TiTa<sub>2</sub>AlC<sub>2</sub> in P3m1, no. 156
functional: r2SCAN meta-GGA
D(E) averaged from about 0.4 eV below to about 0.4 eV above E<sub>F</sub>: 0.324 states/eV per atom

Ag<sub>2</sub>NiSn in P4/nmm, no. 129, cadmium-on-silver substitution (13-fold site), 6.25% Cd substitution
functional: r2SCAN meta-GGA
D(E) averaged from about 0.4 eV below to about 0.4 eV above E<sub>F</sub>: 0.410 states/eV per atom

Lu<sub>3</sub>Pt<sub>3</sub>InSn<sub>2</sub> in Amm2, no. 38
functional: LDA (VWN)
D(E) averaged from about 0.4 eV below to about 0.4 eV above E<sub>F</sub>: 0.430 states/eV per atom

FePt<sub>2</sub>Co in P4/mmm, no. 123, copper-on-iron substitution, on 1 of 8 sublattice sites
functional: DFT (PBEsol)
D(E) averaged from about 0.4 eV below to about 0.4 eV above E<sub>F</sub>: 0.933 states/eV per atom
spin polarization near the Fermi level: -39.22 %
total spin moment per cell: 41.04 Bohr magnetons
largest on-site spin moment: 3.003 Bohr magnetons